formula	theory	interlayer distance at the interface [Å]
Pt(111) on BaF2(110) (fluorite structure)	r²SCAN+rVV10	2.22
Pt3Sn(111) deposited on Ta3N5(110)	r²SCAN+rVV10	2.06